Computed values

According to GGA-PBEsol, yttrium indium aluminum nitride (YInAl₂N₄) (I4̄) has a Voigt–Reuss–Hill shear modulus of 57.38 GPa, a Hill-averaged Young's modulus of 153.4 GPa, a c11 of 224.1 GPa, a c12 of 128.4 GPa and a c13 of 139.3 GPa.
At the LDA level, IrB (Pnma) shows an average DOS within approximately ±0.2 eV of the Fermi level of 0.118 states/eV per atom and a ΔE relative to P4/nmm of -9.38 meV/atom.
At the GGA-PBEsol level, titanium gallium arsenide (Ti₆GaAs₂) (P6̄2m) shows a V/N of 15.7 Å^3/atom.
According to RS-DDH, Al₂AuS₃I (Cm) has a calculated E_gap of 2.65 eV.
According to rev-vdW-DF2, V5Ni (Cmmm) (at 4.5 GPa) has a calculated E_gap of 0.00 eV.
At the HSE06+D3(BJ) level, GaAgP₂Se₂S₄ (P1) shows a hole effective mass (harmonic mean over directions) of 0.688 m_e, a Voigt–Reuss–Hill shear modulus of 20.77 GPa, a Hill-averaged Young's modulus of 52.64 GPa, a highest Γ-point phonon frequency of the simulation cell of 579.8 1/cm, a mixing energy relative to AgGaP₂S₆ and AgGaP₂Se₆ in the C2 structure of 3.238 meV/atom and a polycrystalline Poisson's ratio ν (Hill average) of 0.267.
At the GGA-PBEsol level, NbMo₅ intermetallic (Cmmm) (remark: without LO-TO splitting) shows an ω_max(Γ) of 274 1/cm.
At the r²SCAN level, AlGa₄BAs₆ (P3m1) shows a V/N of 21.3 Å^3/atom.
According to GGA-PBEsol, CuK₄RbO₂Se (P4/mmm) has a V/N of 27.4 Å^3/atom.
According to r²SCAN, molybdenum boride (MoB₂) (I4₁/amd) has an average DOS within approximately ±0.2 eV of the Fermi level of 0.410 states/eV per atom, a directionally averaged bare plasma frequency of 7.220 eV, an ab-plane unscreened plasma frequency of 7.966 eV, a Drude ħω_p (c-axis component) of 5.431 eV, a ρ_0λ averaged over transport directions of 6.465 10⁻¹⁶ Ω m² and a basal-plane ρλ of 5.461 10⁻¹⁶ Ω m².
At the r²SCAN level, ordered HgSe₀.₅Te₀.₅ (I4̄2d) shows a volumetric mass density of 7.784 g/cm^3, an average nearest-neighbour interatomic distance of 2.728 angstrom, a unit-cell edge length a of 6.378 angstrom, a lattice parameter c of 12.75 angstrom and an average Hg-site bond length (4 nearest neighbors) of 2.763 angstrom.
At the LDA level, SrCaHf2N4 (P4mm) (+1.6% biaxial strain in the (001) plane) shows a calculated smallest valence-to-conduction band gap at the same k-point of 1.458 eV.